Computed values

compound & case & method & remark & result \\
\hline
AlSb:C (F-43m, N_C = 5.4×10²⁰ cm⁻³, 3.12% of Sb sites) & neutral dopants in a periodic supercell, lattice constants fixed at the undoped r2SCAN+rVV10 values, without SOC & r2SCAN & the same calculation in HSE06 missed its lab check & optical m* (undoped host, RBA, same hole density p) 0.417 m₀; unscreened plasma energy of the undoped host in the rigid-band approximation at the same hole concentration 1.33 eV \\
GaP (F-43m) with Mg on 3.12% of the Ga sites (7.7×10²⁰ cm⁻³) & periodic array of neutral dopants, at the undoped r2SCAN lattice, no spin-orbit coupling & HSE06 on r2SCAN geometries & this method missed its lab check & optical m* (undoped host, RBA, same hole density p) 0.451 m₀; unscreened plasma energy of the undoped host in the rigid-band approximation at the same hole concentration 1.54 eV \\
thallium-doped Si3Ge (P-4m2) containing 7.5×10²⁰ cm⁻³ of substitutional Tl_Si (2.08% of that sublattice) & chemically ordered alloy, supercell of neutral dopants, mm2 dopant site with 2 Si and 2 Ge nearest neighbors, lattice constants from undoped r2SCAN, SOC not included & TASK on r2SCAN geometries & the same calculation in HSE06 missed its lab check; another form is close in energy, and other methods may prefer it & optical m* (undoped host, RBA, same hole density p) 0.315 m₀; unscreened plasma energy of the undoped host in the rigid-band approximation at the same hole concentration 1.82 eV \\
AlP:Mg (F-43m, N_Mg = 7.6×10²⁰ cm⁻³, 3.12% of Al sites) & neutral dopants in a periodic supercell, undoped r2SCAN lattice parameters, without SOC & HSE06 on r2SCAN geometries & this method missed its lab check & optical m* (undoped host, RBA, same hole density p) 0.616 m₀; unscreened plasma energy of the undoped host in the rigid-band approximation at the same hole concentration 1.30 eV \\
tellurium-doped Si3Ge (P-4m2) containing 3.8×10²⁰ cm⁻³ of substitutional Te_Ge (3.12% of that sublattice) & neutral dopants arranged periodically in an ordered alloy, fixed undoped r2SCAN cell, without spin-orbit interaction & r2SCAN & the same calculation in HSE06 missed its lab check & m*e,opt of the undoped host in the RBA at matched carrier density 0.444 m₀; bare plasma energy for the same number of electrons in the rigid bands of the undoped host 1.53 eV \\
Nb_Ga-doped α-Ga2O3 (R-3c) at 6.25% Ga-site occupancy (2.6×10^21 cm^-3) & neutral dopants in a periodic supercell, undoped r2SCAN lattice parameters, without SOC & r2SCAN & the same calculation in HSE06 missed its lab check; dopant states pin the Fermi level, so the carrier count is an estimate & m*e,opt of the undoped host in the RBA at matched carrier density 0.277 m₀; bare plasma energy for the same number of electrons in the rigid bands of the undoped host 0.622 eV \\
beryllium-doped InAlP2 (P-4m2) containing 6.8×10²⁰ cm⁻³ of substitutional Be_In (6.25% of that sublattice) & neutral dopants arranged periodically in an ordered alloy, fixed undoped r2SCAN cell, without spin-orbit interaction & LAK on r2SCAN geometries & the same calculation in HSE06 missed its lab check & optical m* (undoped host, RBA, same hole density p) 0.700 m₀; unscreened plasma energy of the undoped host in the rigid-band approximation at the same hole concentration 1.16 eV \\